DFT results

MS1 run on MgZnSe2 in Cm finished: electron effective mass = 0.18 m_e
r2SCAN+D3(BJ) run on Mg2Ga2S2Se3 in P-3m1, isolated sheet, 2 layers finished: electron effective mass = 0.15 m_e
MS2 run on IrSbTe in P2_13 finished: electron effective mass = 0.63 m_e
r²SCAN run on MgHgZn2Te2Se2 in C2 finished: electron effective mass = 0.12 m_e
PBEsol run on Cd4ZnSeTe4 in I-4m2 finished: electron effective mass = 0.06 m_e
HISS run on Na5HCl4 in I4/mmm finished: electron effective mass = 0.42 m_e
PBEsol run on Li3ClI2 in Imm2 finished: electron effective mass = 0.39 m_e
PBEsol run on Mg4Zn4TeSe7 in Pm finished: electron effective mass = 0.14 m_e